r2SCAN-D4//ωB97X-D3(BJ) run on gas-phase dissociation ZnEt2(SMe2) → ZnEt(SMe2) + C2H5 (remark: not checked against measurements) finished: bond dissociation energy at 0 K = 2.60 eV
CCSD(T)//PBE0-D3(BJ) run on gas-phase reaction GaCl2(OtBu) → GaCl2 + OtBu (remark: not checked against measurements) finished: bond dissociation enthalpy at 298 K = 381.0 kJ/mol
rev-vdW-DF2 run on breakdown of RuO(OH) already adsorbed on ruthenium (0001) into RuO* and OH* (remark: this method missed its lab check) finished: activation barrier from the adsorbed reactant = 0.72 eV
r2SCAN + Boltzmann transport with a constant mean free path run on Y3SnC (Pm-3m), r2SCAN structure (remark: not checked against measurements) finished: transverse orbital magnetoresistance Δρ/ρ (averaged over three axes, with field times mean free path at 100 T nm) = 0.50 %, transverse orbital magnetoresistance Δρ/ρ (averaged over three axes, with field times mean free path at 1000 T nm) = 14 %, longitudinal orbital magnetoresistance Δρ/ρ (averaged over three axes, with field times mean free path at 100 T nm) = 0.091 %, longitudinal orbital magnetoresistance Δρ/ρ (averaged over three axes, with field times mean free path at 1000 T nm) = 1.9 %
r²SCAN run on the B20 CoSi(001) / 7.8 Cl atoms per nm² / B20 CoSi(001) junction, listed from the bottom up, close-packed rows parallel (remark: an idealized interface) finished: net Bader charge per area of the Cl = -4.9 e/nm²
r²SCAN run on GaN (wurtzite), Mg content 8.33% and Si content 8.33% of cation sites, fully relaxed Ga40Mg4Si4N48 supercell, one special quasi-random structure (remark: not checked against measurements) finished: electromechanical coupling kt² = 1.5 %
optB88-vdW//rev-vdW-DF2 run on the reaction CH3C(O)CHCCH2* → CH3C(O)CHCCH* + H* on Al/Ir-terminated IrAl(110) (remark: not checked against measurements) finished: reaction energy (each species adsorbed separately) = -0.47 eV
r2SCAN on r2SCAN+rVV10 geometries run on α-cristobalite SiO2(101) with 4.9 single silanols per nm², C atom (in C4H11O2Si; bonded to 2 H, C and Si) of the adsorbed product of the step O-Si(nPr)(OMe)2* + H2O → O-Si(nPr)(OH)(OMe)* + MeOH (earlier: Si(nPr)(OMe)3 binds at O-H and loses OMe as MeOH), coverage 0.61 per nm² (remark: the product may have lower forms) finished: Bader charge of C (ground state) = -0.69 e, Bader charge of C (with the core hole, counting its charge) = -1.38 e, adsorbate's gain of Bader electrons with the core hole (which overstates the charge transfer) = 0.09
HSE06-D3//r2SCAN+rVV10 run on SiCl4 adsorbed on bare 4H-SiC(11-20), coverage 0.93 per nm², reacted: split into SiCl3 (on C and Si) and Cl (on Si), 1 Si-Cl bond opened (remark: the same calculation in r2SCAN+rVV10 missed its lab check; other products may be lower) finished: reactive adsorption energy from the gas (negative if exothermic) = -3.63 eV
r2SCAN+rVV10 run on clean CoSi2(111) with the surface stacking sequence Si/Co/Si, surface Co atom (bonded to 7 Si, and to C of the adsorbate; 0.2 Å below the adsorbate-free surface's top heavy atom; one of 2 alike) beside reacted Co2(CO)8 (split into 2 × C4CoO4 (on Co and Si)), θ = 0.91 nm⁻² (remark: other products may be lower) finished: shortest bond length Co-Si = 2.28 Å, longest bond length Co-Si = 2.73 Å, bond length Co-C (to the adsorbate) = 1.84 Å
ωB97M-V//ωB97X-D3(BJ) run on GeCl⁻ formation by electron attachment to gas-phase GeHCl with loss of a neutral hydrogen atom (remark: not checked against measurements) finished: thermochemical threshold energy at 0 K = 1.55 eV
PBEsol + Landauer transport run on D513 Ni2Al3(11-20) / 7 atomic planes of Ta-terminated rock-salt TaN(111) / D513 Ni2Al3(11-20) junction, bottom-up layer order, 4:16:4 surface-cell ratio, up to 2.1% applied strain, close-packed rows parallel (remark: the same calculation in r2SCAN missed its lab check on sharp joins of pure metals; an idealized interface) finished: specific resistance = 3.42 fΩ m², mean electron reflection probability = 66.9 %, Landauer conductance per area = 0.1955 ×10¹⁵ S/m²
HSE06 run on oxygen vacancy near the a-HfO2/a-InGa3Zn2O8 interface, distance to interface 1 = 5.0 Å, in a-InGa3Zn2O8, nearest neighbors 2 × Ga, 1 × Zn (remark: one site in one model; one charge is only metastable; includes a wider rearrangement of the stack; a lower structure may be missing; this method missed its lab check; includes rebonding) finished: vertical level above valence band of amorphous InGa3Zn2O8 (charge +1 to +2) = 1.17 eV, relaxation energy after the vertical transition (charge +1 to +2) = 3.41 eV, mass-weighted displacement ΔQ between the charge states (+2/+1) = 20.1 amu^½ Å
LAK on r2SCAN geometries run on InGaZnO4 quenched into the amorphous state at 270 K ps⁻¹, O atom (bonded to 2 In and 2 Zn; 3.64 Å from the defect) at an O vacancy holding one H (charge -1; as H on metal; the missing O was bonded to 1 In, 1 Ga and 2 Zn; nearest metals Ga at 1.9 Å, In at 2.2 Å, Zn at 2.2 Å, Zn at 2.7 Å and Zn at 3.6 Å) (remark: such values missed their lab check; a learned potential made the glass; it may ionize in a larger cell; metals trap two of the electrons, and in HSE06 such forms are almost never as stable as charge +1) finished: quadrupole coupling C_Q of ¹⁷O = -2.51 MHz
PBEsol run on polar orthorhombic (Pca21) ZrO2 with Ca on 3.12% of the cation sites, compensating vacancies on 1.56% of the O sites and uncompensated vacancies on 1.56% of the O sites, stress-free, one quasi-random Zr31CaO62 cell (remark: not checked against measurements) finished: Hill bulk modulus = 201 GPa, Hill shear modulus = 94 GPa
ωB97M(2)//PBE0-D3(BJ) run on gas-phase reaction TiBr4 + SiH4 → TiHBr3 + SiH3Br (remark: not checked against measurements) finished: reaction enthalpy at 298 K = 108.2 kJ/mol
r2SCAN+rVV10 run on initially bare amorphous HfO2 surface after substitution of 2 Cl for each of 5.0 O atoms per nm², removal of one surface atom as HfCl4(g), surface area of 1.20 nm² per cell (remark: not checked against measurements; a rebuilt layer, which a real surface needn't reach; an upper bound; one patch of a glass that a learned potential made) finished: removal energy (at the easiest site found, with any ligands taken from the surface) = 1.90 eV
scalar-relativistic LDA run on an isolated pair of neutral Co and Pd atoms, lowest electronic state found, relative to the separate atoms (remark: not checked against measurements) finished: interaction energy (0.3 Å apart) = 7921.9 eV, interaction energy (0.35 Å apart) = 5319.4 eV, interaction energy (0.4 Å apart) = 3688.6 eV, interaction energy (0.45 Å apart) = 2640.0 eV, interaction energy (0.5 Å apart) = 1939.4 eV, interaction energy (0.6 Å apart) = 1022.3 eV
rev-vdW-DF2 run on MoO2(C2H5)Br on the (110) surface of molybdenum finished: shortest bond from adsorbate Mo to surface Mo = 2.48 Å, shortest bond from adsorbate Br to surface Mo = 2.80 Å, shortest bond from adsorbate C to surface Mo = 2.61 Å, shortest bond from adsorbate O to surface Mo = 2.10 Å, Mo-Br bond length within the adsorbate = 2.65 Å, longest Mo-C bond length within the adsorbate = 2.56 Å
B2GP-PLYP-D3(BJ)//ωB97X-D3(BJ) run on gaseous ZnMeCl, name: chloro(methyl)zinc (remark: not checked against measurements) finished: adiabatic ionization energy = 10.29 eV, adiabatic electron affinity = 0.13 eV, anion vertical detachment energy = 1.18 eV
HSE06 on r2SCAN+rVV10 geometries run on unsupported (010) nanosheet comprising 7 cationic layers of m-Hf0.5Zr0.5O2 (P21/c), bare, with alternating planes of hafnium and zirconium (remark: not checked against measurements; the k-mesh can miss a band edge) finished: electron affinity (from the bulk band edge, mean of both faces) = 3.55 eV
r2SCAN+rVV10 run on F-covered Al(110) at a coverage of 17.8 F atoms/nm², starting from the clean surface, surface area of 0.90 nm² per cell (remark: a rebuilt layer, which a real surface needn't reach) finished: mean Bader charge before the modification (lifted surface Al bonded to 6 F of the added atoms) = -0.07 e, mean length of the intact back bonds to Al before the modification (lifted surface Al bonded to 6 F of the added atoms) = 2.820 Å, mean length of the intact back bonds to Al after the modification (lifted surface Al bonded to 6 F of the added atoms) = 2.823 Å
PBEsol on r2SCAN+rVV10 geometries run on perovskite SrTiO3 with 4 Sn for Ti in 8 formula units, one quasi-random cell, stress-free, space group Cc, pseudocubic axes a ≤ b ≤ c (remark: not checked against measurements) finished: mean Born effective charge of Sn along a = 4.62 e, mean Born effective charge of Sn along b = 4.67 e, mean Born effective charge of Sn along c = 4.67 e, mean Born effective charge of O along a = -2.66 e, mean Born effective charge of O along b = -2.65 e, mean Born effective charge of O along c = -2.65 e
r2SCAN+rVV10 run on bare W(110), bis(ethylbenzene)molybdenum adsorbed on a full inhibitor layer of (dimethylamino)trimethylsilane (bound by SiMe3(NMe2) → SiC5H14N* + ½ H2; 2.0 per nm²), less one molecule per cell,, 1.48 nm² cell finished: shortest distance from the molecule's H to the surface's W = 1.89 Å, shortest distance from the molecule's C to the surface's W = 2.31 Å, shortest distance from the molecule's Mo to the surface's W = 2.60 Å, height of the precursor's Mo above the undisturbed layer's top heavy atom = -2.7 Å, net Bader charge of the adsorbed molecule = -1.09 e